Computed values

[r2SCAN+rVV10+SOC] Mg2SiO4 (Fd-3m), Te substituting for Mg, 1 in 8 (remark: doubtful: it includes the strain energy of another functional's geometry): energy of substitution = 8.84 eV